Calculated properties

OFR2 run on RbTlIn₂Cl₄ [#10], +3.6% biaxial strain parallel to (010) finished: ΔE vs. the undeformed cell = 5.411 meV per atom, ⟨σ∥⟩ (tension positive) = 0.920 GPa
Stillinger-Weber (force field) run on HgZn₂S₃ [#160] (remark: without LO-TO splitting) finished: maximum zone-center phonon frequency (no LO-TO splitting) = 456 cm-1
DD-RSH-CAM+SOC run on Mg₃ZnTi₂O₈ [#166] finished: calculated bandgap energy = 7.6 eV
PET-OMAD-S (machine-learned potential) run on LiIrTe₂ [#164] finished: single-crystal elastic constant C44 = 31.15 GPa, Hill-averaged Poisson ratio = 0.241, longitudinal acoustic velocity (polycrystalline average) = 3.229 km s⁻¹, polycrystalline transverse sound velocity = 1.885 km s⁻¹, elastic-constant Debye temperature TD = 225.6 K